First-principles data

DFT-PBE predicts that the (010) surface of TiVSi4 (space group Amm2) (3.5 Å film) has an average nearest-neighbor distance of 2.449 angstrom, a slab thickness d between the centres of the outermost atoms of 2.991 angstrom and a smallest interatomic separation of 2.368 angstrom.
DFT-PBE gives the rock salt MgSe (110) surface (space group #225) (7.8 Å thick layer) an average nearest-neighbor distance of 2.584 angstrom, a slab thickness d between the centres of the outermost atoms of 6.169 angstrom and a smallest interatomic separation of 2.558 angstrom.